Calculated properties

Task: estimate the PET-MAD-S 1.6+D3(BJ) (machine-learned potential) result for Sc5InN6 (space group C2/m).
Answer: V/N 11.4 Å³ per atom

Task: estimate the LDA result for Nb1 Re1 S8 W2 (space group No. 156) (remark: doubtful: it includes the strain energy of another functional's geometry).
Answer: heat of formation -0.94 eV per atom